{"compound": "CdCu2GeS2Se2", "space_group": "Fmm2", "method": "DFT (PBEsol)", "enthalpy of formation [eV atom⁻¹]": -0.38}
{"compound": "CsRbAu2F8", "space_group": "Imm2", "method": "HSE06 hybrid DFT", "enthalpy of formation [eV atom⁻¹]": -1.82}
{"compound": "KSbTe2", "space_group": "P4mm", "method": "r2SCAN meta-GGA", "enthalpy of formation [eV atom⁻¹]": -0.50}
{"compound": "Li8SF6", "space_group": "R-3", "method": "PBEsol+D3(BJ)", "remark": "doubtful: it includes the strain energy of another functional's geometry", "enthalpy of formation [eV atom⁻¹]": -2.57}
{"compound": "Ta5MoN6", "space_group": "P-62m", "method": "DFT (PBEsol)", "enthalpy of formation [eV atom⁻¹]": -1.20}
{"compound": "PdPtAl2", "space_group": "P4/mmm", "method": "r2SCAN+rVV10", "enthalpy of formation [eV atom⁻¹]": -0.95}
{"compound": "AlGa2PSb2", "space_group": "I-4m2", "method": "PET-OMat-S (machine-learned potential)", "enthalpy of formation [eV atom⁻¹]": 0.09}
{"compound": "CuAlTe2", "space_group": "R-3m", "method": "HSE06 hybrid DFT", "remark": "doubtful: it includes the strain energy of another functional's geometry", "enthalpy of formation [eV atom⁻¹]": -0.24}
{"compound": "Cd2In2O5", "space_group": "R3m", "method": "r2SCAN meta-GGA", "enthalpy of formation [eV atom⁻¹]": -1.50}
{"compound": "AlLiTe2", "space_group": "P-3m1", "method": "HSE06 hybrid DFT", "remark": "doubtful: it includes the strain energy of another functional's geometry", "enthalpy of formation [eV atom⁻¹]": -0.74}
{"compound": "Rh5Nb", "space_group": "Cmmm", "method": "HSE06 hybrid DFT", "enthalpy of formation [eV atom⁻¹]": -0.48}
{"compound": "ilmenite-type MgSnO3", "space_group": "R-3", "method": "BLYP", "enthalpy of formation [eV atom⁻¹]": -2.17}
{"compound": "PtCaN", "space_group": "P42/mmc", "method": "r2SCAN+SOC", "enthalpy of formation [eV atom⁻¹]": -0.83}
{"compound": "NbZrS3Te", "space_group": "P3m1", "method": "OFR2", "remark": "doubtful: it includes the strain energy of another functional's geometry", "enthalpy of formation [eV atom⁻¹]": -1.24}
{"compound": "CaPdAuGa2", "space_group": "I-4m2", "method": "DFT-LDA", "enthalpy of formation [eV atom⁻¹]": -0.65}
{"compound": "ScCaSb", "space_group": "I4/mmm", "method": "DFT (PBEsol)", "enthalpy of formation [eV atom⁻¹]": -0.86}
{"compound": "In2MgBa", "space_group": "Fm-3m", "method": "DFT-LDA", "enthalpy of formation [eV atom⁻¹]": -0.34}
{"compound": "K2CdSiSe4", "space_group": "I-4", "method": "rev-vdW-DF2", "enthalpy of formation [eV atom⁻¹]": -0.85}
{"compound": "LiCN", "space_group": "R3m", "method": "DFT (PBEsol)", "enthalpy of formation [eV atom⁻¹]": -0.20, "expt.": "LiCN (Pnma): formation enthalpy = -0.418 eV/atom"}
{"compound": "Mo2RuNi", "space_group": "Pmmm", "method": "RPA@r2SCAN", "enthalpy of formation [eV atom⁻¹]": 0.05}
{"compound": "Zn3HgS3Te", "space_group": "Pmm2", "method": "PBEsol+D3(BJ)", "remark": "doubtful: it includes the strain energy of another functional's geometry", "enthalpy of formation [eV atom⁻¹]": -0.55}
{"compound": "CdK4P2", "space_group": "R-3m", "method": "PET-OMAD-S (machine-learned potential)", "enthalpy of formation [eV atom⁻¹]": -0.34}
{"compound": "Al2CaO4", "space_group": "P21/m", "method": "r2SCAN+rVV10", "enthalpy of formation [eV atom⁻¹]": -3.38, "expt.": "Al2CaO4 (P21/c): formation enthalpy = -2326.3 kJ/mol (298.15 K)"}
{"compound": "NiMoW2", "space_group": "P4/mmm", "method": "TM", "enthalpy of formation [eV atom⁻¹]": 0.18}
{"compound": "ZnRhLa2C", "space_group": "P4/mmm", "method": "r2SCAN meta-GGA", "enthalpy of formation [eV atom⁻¹]": -0.43}
{"compound": "ZrAsSe", "space_group": "Immm", "method": "HSE06 hybrid DFT", "enthalpy of formation [eV atom⁻¹]": -1.29}
{"compound": "Cd3HgTe4", "space_group": "Pmm2", "method": "HSE06 hybrid DFT", "enthalpy of formation [eV atom⁻¹]": -0.52}
{"compound": "Al3GaInAs5", "space_group": "Imm2", "method": "DFT-LDA", "enthalpy of formation [eV atom⁻¹]": -0.40}
{"compound": "Ca3BN3", "space_group": "P4/mmm", "method": "r2SCAN meta-GGA", "enthalpy of formation [eV atom⁻¹]": -1.27}
{"compound": "Au2CaGeS2Se2", "space_group": "C2", "method": "r2SCAN+D3(BJ)", "remark": "doubtful: it includes the strain energy of another functional's geometry", "enthalpy of formation [eV atom⁻¹]": -0.73}
{"compound": "V6GeSn5", "space_group": "P3m1", "method": "DFT (PBEsol)", "remark": "doubtful", "enthalpy of formation [eV atom⁻¹]": 0.63}
{"compound": "Co4ZrHf", "space_group": "F-43m", "method": "DFT (PBEsol)", "enthalpy of formation [eV atom⁻¹]": -0.38}